compound & system & functional & remark & result \\
\hline
reaction Ru(cod)(CO)3* → Ru(cyclo[CCH2CH2CHCHCH2CH2CH])(CO)3* + H* on Ru(0001) precovered with 10.1 H per nm² & 1.59 nm² cell, cod: 1,5-cyclooctadiene & RPBE//rev-vdW-DF2 & the barrier may be far too high, as the path may not begin at the reactant's lowest pose; the search may have missed a lower arrangement of the layer; only an estimate, as no saddle converged & transition-state energy relative to the gas-phase reactant 0.10 eV; transition-state energy relative to that on the clean surface, both referenced to the gas phase 0.76 eV \\
splitting of adsorbed CO into adsorbed carbon and oxygen atoms on the molybdenum (110) surface already carrying 6.2 iodine atoms per square nanometer & supercell area of 1.12 nm² & r2SCAN+rVV10//rev-vdW-DF2 & the same calculation in rev-vdW-DF2 missed its lab check on clean surfaces' barriers; the barrier may be too high, as the path starts above the reactants' lowest state; any barrier to entering the layer is left out & transition-state energy relative to the gas-phase reactant -0.61 eV \\
the reaction CH3OH* → CH3* + OH* on Ir(211) precovered with 1.6 hfac per nm² & 1.82 nm² cell, hfac: hexafluoroacetylacetonate & rev-vdW-DF2 & this method missed its lab check on clean surfaces' barriers; any barrier to entering the layer is left out & transition-state energy relative to the gas-phase reactant 0.11 eV \\
dissociation of adsorbed BH$_{2}$OC(CF$_{3}$)(CHC(CF$_{3}$)(O)) into adsorbed BHOC(CF$_{3}$)(CHC(CF$_{3}$)(O)) and an adsorbed H atom on the (100) surface of Rh & - & rev-vdW-DF2 & this method missed its lab check & transition-state energy relative to the gas-phase reactant -2.54 eV \\